When P2Se6Sn (No. 146) is calculated with HSE06 hybrid DFT (remark: or more), the largest eigenvalue of the HSE06 hole effective mass tensor is 50 m_e. We ran r2SCAN+rVV10 on NaInGeSe4 (I-4) and found that its mean atomic volume is 27.5 Å3/atom. We ran PBEsol, with HSE06's band energies on CuAlTe2 (copper aluminum ditelluride) (No. 122) and found that its relative contribution of acoustic modes to the resistivity of holes, to the nearest 5% is 5 %, its hole transport relaxation time τh is 97 fs, its μh along c (tetragonal, trigonal or hexagonal) is 380 cm² V⁻¹ s⁻¹, its full-matrix-element hole mobility along the axis where it is largest is 380 cm² V⁻¹ s⁻¹, its absolute value of the Seebeck coefficient S at p = 10¹⁸ cm⁻³ (p-type, same model) is 390 μV K⁻¹ and its valence-band DOS mass m*_DOS based on HSE06 band energies is 0.51 m_e. When Ba2Bi2O5 (No. 14) is calculated with DD-r2SCANH with spin-orbit coupling, the lowest direct band-to-band transition energy minus band gap in DD-r2SCANH is 0.12 eV.